DFT results

HISS predicts that the S_{C} defect (site 1 of 2) in Si6C [R3m] (1 in 8) has a density of states within about 0.4 eV of the Fermi level of 0.011 states/eV per atom.
revTPSS gives AgCuPd3Sr [P63/mmc] a density of states within about 0.4 eV of the Fermi level of 0.451 states/eV per atom.
r2SCAN+rVV10 predicts that the Mg_{Ni}^0 defect in NiMg11Sr [C2/m] (52-atom cell) has a density of states within about 0.4 eV of the Fermi level of 0.497 states/eV per atom.
DFT (PBEsol) gives Zn2Au2LaBa [P-3m1] a density of states within about 0.4 eV of the Fermi level of 0.709 states/eV per atom.
DFT (r2SCAN) predicts that the Re_{Al} defect in 211 MAX phase AlTa2C (1 in 8) has a density of states within about 0.4 eV of the Fermi level of 0.362 states/eV per atom.
r2SCAN+SOC predicts that the Ti_{Te}^0 defect in Ti4BTe2 [I4/m] (28-atom cell) (remark: doubtful: the average over energy may be far from the value at the Fermi level itself, and can even change the other way) has a density of states within about 0.4 eV of the Fermi level of 0.835 states/eV per atom.
DFT (PBEsol) predicts that the Se_{Bi} defect in BiAgMg [P4/nmm] (1 in 8) has a density of states within about 0.4 eV of the Fermi level of 0.271 states/eV per atom.
rVV10 predicts that Sr3Au9Ag2 [C2/m] has a density of states within about 0.4 eV of the Fermi level of 0.292 states/eV per atom.
DFT (PBEsol) predicts that the Zn_{Si} defect in NiIrSi [F-43m] (1 in 8) has a density of states within about 0.4 eV of the Fermi level of 0.527 states/eV per atom.
hybrid DFT (HSE06) predicts that the H_{i}^0 defect in Cu15Ni [P-6m2] (48-atom cell) has a density of states within about 0.4 eV of the Fermi level of 0.231 states/eV per atom.
MS0 predicts that the Cd_{In} defect (4-fold site) in In3Zn4La2Mg [C222] (1 in 9) has a density of states within about 0.4 eV of the Fermi level of 0.407 states/eV per atom.
WC gives La4PoTe3 [Pm-3m] a density of states within about 0.4 eV of the Fermi level of 0.741 states/eV per atom.
DFT (r2SCAN) predicts that a neutral Sc vacancy (11-fold site) in Sc8Te [P-62m] (27-atom cell) has a density of states within about 0.4 eV of the Fermi level of 1.125 states/eV per atom.
rMS-RPBEl gives ZnBa2 [I4/mmm] a density of states within about 0.4 eV of the Fermi level of 0.963 states/eV per atom.
r2SCAN+rVV10 predicts that V2Nb2C3 [C2/m] has a density of states within about 0.4 eV of the Fermi level of 0.480 states/eV per atom.
DFT (r2SCAN) predicts that Ni substituting for Al in YScPt4Al2 [P-6m2] (1 in 8) has a density of states within about 0.4 eV of the Fermi level of 0.493 states/eV per atom.
DFT (r2SCAN) predicts that P substituting for C in MgFe3C [R-3m] (1 in 7) has a density of states within about 0.4 eV of the Fermi level of 0.652 states/eV per atom, a spin polarisation near the Fermi level of -51.54 %, a net spin moment of the cell of 50.91 μB and a largest spin moment on one atom of 2.533 μB.
r2SCAN+SOC gives the As_{Ge} defect in NiPdGe [P4/nmm] (1 in 8) a density of states within about 0.4 eV of the Fermi level of 0.307 states/eV per atom.
HSE06+D3(BJ) predicts that the Br_{S} defect (site 2 of 3) in Nb2PdS6 [C2/m] (1 in 18) has a density of states within about 0.4 eV of the Fermi level of 0.117 states/eV per atom.
r2SCAN+SOC gives the V_{Ge}^0 defect (site 4 of 10) in Ge10Si5C [P1] (32-atom cell) a density of states within about 0.4 eV of the Fermi level of 0.124 states/eV per atom.
DFT (r2SCAN) gives O substituting for N in rock-salt ZrN [Fm-3m] (1 in 27) a density of states within about 0.4 eV of the Fermi level of 0.322 states/eV per atom.
hybrid DFT (HSE06) gives the Rb_{i}^0 defect in CuRbF3 [P4/mbm] (30-atom cell) a density of states within about 0.4 eV of the Fermi level of 0.204 states/eV per atom.
DFT (r2SCAN) predicts that AlV4MgC2 [P-6m2] has a density of states within about 0.4 eV of the Fermi level of 0.620 states/eV per atom.
optPBE-vdW gives the La_{Sc} defect (14-fold site) in Sc3CAs [Cmcm] (16.7% La) a density of states within about 0.4 eV of the Fermi level of 0.812 states/eV per atom.
optPBE-vdW predicts that the Si_{Ga} defect (8-fold site) in Ga9Ir2Y3 [C2/m] (1 in 18) has a density of states within about 0.4 eV of the Fermi level of 0.267 states/eV per atom.
DFT (PBEsol) predicts that the Zn_{Mg} defect in AgGdMg2 [I4/mmm] (1 in 16) has a density of states within about 0.4 eV of the Fermi level of 1.049 states/eV per atom, a net spin moment of the cell of 0.001 μB and a largest spin moment on one atom of 7.160 μB.
DFT (r2SCAN) predicts that the Zn_{Cu} defect in Cu3Ti [P63/mmc] (1 in 18) has a density of states within about 0.4 eV of the Fermi level of 0.827 states/eV per atom.
TPSS predicts that FeTi3Sc3Sb2 [P-62m] has a density of states within about 0.4 eV of the Fermi level of 1.031 states/eV per atom, a spin polarisation near the Fermi level of 7.16 % and a largest spin moment on one atom of 1.308 μB.
DFT (r2SCAN) gives Ti8TaWCo6 [I4/mmm] a density of states within about 0.4 eV of the Fermi level of 1.047 states/eV per atom and an energy of mixing from Ti4WCo3 and Ti4TaCo3 in the P4/mmm structure of 8.902 meV/atom.
DFT (r2SCAN) predicts that Al4GaInCdLa [P4mm] has a density of states within about 0.4 eV of the Fermi level of 0.340 states/eV per atom.
r2SCAN+rVV10 gives the Nb_{Te}^0 defect (site 1 of 2) in W3NbSe6Te2 [P3m1] (36-atom cell) a density of states within about 0.4 eV of the Fermi level of 0.344 states/eV per atom.
SOGGA predicts that Fe4CoSb4 [I4/m] has a density of states within about 0.4 eV of the Fermi level of 1.030 states/eV per atom, a spin polarisation near the Fermi level of -32.41 % and a largest spin moment on one atom of 1.882 μB.